DFT results

MoNi (space group P-6m2, hexagonal) was studied in PBEsol (remark: doubtful: the cell is unstable against strain in DFT), where its C11 equals 270.4 GPa, its C12 equals 319.4 GPa, its C13 equals 151.4 GPa, its C33 equals 433.7 GPa and its C44 equals 96.91 GPa.